Calculated properties

With r2SCAN, we obtain for MgAlSiP3 in Cc a volumetric mass density of 2.29 g/cm^3, a ΔE vs. competing phases of 22 meV per atom and a cohesive energy of 3.93 eV per atom. In experiments on ZrO2 (phase not stated), the band gap is 5.8 eV (indirect). Calculations on orthorhombic-I ZrO2 in Pbca with HSE06 yield a calculated band-gap energy of 5.17 eV. With r2SCAN, we obtain for Tl2PbScIn3S8 in C2/m a volumetric mass density of 5.69 g/cm^3, a cohesive energy of 3.70 eV per atom and a density of states at the Fermi energy of 0.016 per eV per atom. Experimentally, CuFeS2 (I-42d) has a density of 4.2 g/cm³ (tetragonal, 298 K). Calculations on CuFeS2 in I-42d with r2SCAN yield a volumetric mass density of 4.23 g/cm^3, a ΔE vs. competing phases of -39 meV per atom and a cohesive energy of 4.16 eV per atom. With Meep, on r2SCAN with the gap of G0W0 from r2SCAN, we obtain for ordered AlTiTa0.5Nb0.5O6 in Cm (gap: G0W0, wavelength: 193, period: 100, width: 30, height: 150) an extinction ratio of the wire-grid polariser at a wavelength of 193 nm of 38.0 dB and a 193 nm transmittance as a wire-grid polarizer of 25 %. Calculations on Rb3HgO(PO4) in Cm with r2SCAN yield an ion-clamped dielectric constant of 2.32, a frequency of the lowest Γ-point optical mode of 30 cm^-1 and a wavenumber of the highest vibrational mode at the Brillouin zone center with TO–LO splitting of 1101 cm^-1. With r2SCAN, we obtain for ordered Hf0.75Ti0.25NiGe in I-42m a shear elastic modulus of 93 GPa and an E of 233 GPa. Calculations on ordered Mg0.75Zn0.25O in Pm-3m (temperature: 300) with r2SCAN yield a lattice thermal conductivity along the most conductive direction at 300 K (BTE, r2SCAN) of 22.72 W m-1 K-1, an average lattice thermal conductivity κ_L at 300 K without isotope scattering (Boltzmann transport equation, r2SCAN) of 23.59 W m-1 K-1, a four-phonon (4ph) share of scattering among the phonons responsible for heat transport at 300 K from the Peierls–Boltzmann equation in r2SCAN of 10.0 %, a κ-weighted median phonon MFP (r2SCAN, BTE, 300 K) of 139.9 nm, a κ_L along a at 300 K (BTE, r2SCAN) of 22.72 W m-1 K-1 and a b-axis lattice thermal conductivity at 300 K from the Boltzmann transport equation with r2SCAN of 22.72 W m-1 K-1. With r2SCAN+U, we obtain for Tl2CoMnO6 in R3 a highest magnetic moment on any atom of 2.79 μB, a magnetisation μ_0M of 0.62 T and an energy by which FM order is favored over the best competing order of 15 meV per magnetic atom. Calculations on PbSc2S4 in Pnma (wavelength: 193) with HSE06 yield a HSE06 refractive index at 193 nm of 1.82 and a HSE06 birefringence at 193 nm of 0.084. With r2SCAN, we obtain for TaNb2Sn in P-4m2 a formation enthalpy of -0.18 eV per atom. Calculations on Cu2CdO4 in I41/a with r2SCAN yield a shear elastic modulus of 56 GPa and an E of 150 GPa. With r2SCAN+rVV10, we obtain for BaGe2Te3Se2 in Fd-3m a calculated direct gap E_g^dir of 0.79 eV. With r2SCAN, we obtain for GaAlTiO5 in Amm2 a static dielectric constant κ of 18.4. With an index that was given by hand, we obtain for Fe2GeS4 in P-42m (gap: HSE06, wavelength: 193, period: 100, width: 30, height: 150) (remark: with an index that was given by hand) an extinction ratio of the wire-grid polariser at a wavelength of 193 nm of 56.4 dB, a 193 nm transmittance as a wire-grid polarizer of 28 %, a n (film, λ = 193 nm) of 2.21 and a film k at 193 nm of 1.19. Calculations on Sc5Si2S3 in Pmmn with r2SCAN yield a volumetric mass density of 3.51 g/cm^3, a ΔE vs. competing phases of 15 meV per atom, a cohesive energy of 5.45 eV per atom and a density of states at the Fermi energy of 0.48 per eV per atom. With strained cells' stresses (r2SCAN), we obtain for AcP in Fm-3m (temperature: 600, bands: hse06, carriers: electrons, doping: 19) a longitudinal modulus used as AMSET input of 129 GPa. Calculations on LiCa4GaAs4 in Cm with r2SCAN yield a calculated band-gap energy of 0.63 eV. With r2SCANh, we obtain for MgZn3Si3As6Se in R3 an average volume per atom of 22.1 Å^3/atom. With r2SCAN+rVV10, we obtain for AgIn in Cmcm a formation enthalpy of -0.02 eV per atom. With r2SCAN, we obtain for Ca5MgZn8O2N8 in P63mc a shear elastic modulus of 86 GPa and an E of 213 GPa. With r2SCAN, we obtain for a CaNiC(100) slab in P42/mmc a surface energy γ of 1.44 J m-2. Calculations on CsHgInSe3 in C2/c (temperature: 300) with Boltzmann equation in r2SCAN yield an average frequency-normalised phonon broadening at 300 K at the r2SCAN level of 9.2 %. Calculations on TaMo3 in Imma (spin-orbit: if heavy) with the Boltzmann equation for a metal (on r2SCAN's electron-phonon coupling, with PBEsol's spin-orbit correction) yield a phonon contribution to the electrical resistivity at 300 K at the r2SCAN level, with any spin-orbit coupling (SOC) correction included of 5.62 μΩ cm, a lowest principal value of ρ_e-ph at 300 K from r2SCAN with any correction for spin-orbit interaction of 4.53 μΩ cm, a r2SCAN electrical resistivity anisotropy ratio (max/min, including any SOC correction) of 1.91, an electron MFP at 300 K (r²SCAN, incl. SOC correction if any) of 20.4 nm, an electron Drude lifetime τ_D at T = 300 K from r2SCAN, with spin–orbit correction if any of 22.1 fs and a r2SCAN resistivity of a square wire of width 8 nm at 300 K, including any spin-orbit correction of 14.5 μΩ cm.